First-principles data

| Crystal | Method | Remark | Thermochemical onset at 0 K [eV] |
|---|---|---|---|
| gas-phase dissociative ionization e⁻ + GaMe2(OSiH3) → GaMe(OSiH3)⁺ + CH3 + 2 e⁻ | PBE0-D3(BJ)//ωB97X-D3(BJ) | not checked against measurements | 9.75 |
| gas-phase dissociative ionization e⁻ + YCl2(OEt) → YCl(OEt) + Cl⁺ + 2 e⁻ | r2SCAN-D4//ωB97X-D3(BJ) | not checked against measurements | 18.31 |
| gas-phase dissociative ionization e⁻ + MgCl(OMe) → MgCl + OCH3⁺ (rearranged) + 2 e⁻ | B2GP-PLYP-D3(BJ)//ωB97X-D3(BJ) | not checked against measurements | 11.20 |
| gas-phase ion-pair formation e⁻ + BHEt → BEt⁺ (rearranged) + H⁻ + e⁻ | ωB97M-V//ωB97X-D3(BJ) | not checked against measurements | 10.86 |